{"formula": "Ti_1 on Rh(111)", "xc": "r2SCAN+rVV10", "remark": "this method missed its lab check on metal adatoms; the slab's magnetism may be an artefact", "adatom binding energy relative to the free atom (negative = bound) [eV]": -6.196}